Simulation summary

rhombohedral Bi2Se3 (R-3m), +3% biaxial strain in the (0001) plane, other dimensions held by LDA → strain energy 18.04 meV/atom, average of the two in-plane principal stresses (tension taken as positive) 3.300 GPa
monoclinic LaBrCl2 (No. 6), uniaxial strain ∥ [100]: +3% by GGA-PBE → strain energy 2.177 meV/atom, stress along the uniaxial loading direction (positive for tension) 0.779 GPa
W2MoS4Se2, two-dimensional structure, biaxial strain ε_∥ = +1.5% by GGA-PBEsol → strain energy 6.422 meV/atom, average in-plane stress (tensile positive) 2.414 N/m
Sc4Se3Te3 (C2), +2.4% shear strain between [010] and [001] by PET-OMAD-S (machine-learned potential) → strain energy 0.990 meV/atom, shear stress 0.566 GPa
trigonal Mg3SnSi2N6 (No. 157), ε_biax = -1% in the (11-20) plane by PET-OMAD-S (machine-learned potential) → strain energy 2.030 meV/atom, average of the two in-plane principal stresses (tension taken as positive) -2.767 GPa
TiTa8AlC6 (P-6m2), +1.2% biaxial strain in the (0001) plane by MACE-MPA-0 (machine-learned potential) → strain energy 5.692 meV/atom, average of the two in-plane principal stresses (tension taken as positive) 5.784 GPa
Y2O3 (R-3c), -0.75% biaxial strain in the (0001) plane by PET-OMAD-S (machine-learned potential) → strain energy 1.898 meV/atom, average of the two in-plane principal stresses (tension taken as positive) -2.633 GPa
Ge8Si7C (Cm), -2.4% uniaxial strain along [001], other dimensions held by GFN1-xTB (tight binding) → strain energy 5.727 meV/atom, stress along the uniaxial loading direction (positive for tension) -3.595 GPa
monoclinic Y3ScSi6N8O6 (No. 8), uniaxial strain ∥ [100]: -0.5% by GGA-PBEsol → strain energy 0.295 meV/atom, stress along the uniaxial loading direction (positive for tension) -1.446 GPa
trigonal GaAlN2 (No. 156), ε_biax = +2.4% in the (0001) plane by PET-OMat-S (machine-learned potential) → strain energy 16.19 meV/atom, average of the two in-plane principal stresses (tension taken as positive) 9.291 GPa
trigonal ScGe2SbTe5 (No. 156), uniaxial strain ∥ [1-100]: +1.6% by LDA → strain energy 1.546 meV/atom, stress along the uniaxial loading direction (positive for tension) 1.083 GPa
monoclinic Sn3Si5 (No. 15), uniaxial strain ∥ [100]: -3.6% by PET-OMat-S (machine-learned potential) → strain energy 11.61 meV/atom, stress along the uniaxial loading direction (positive for tension) -4.093 GPa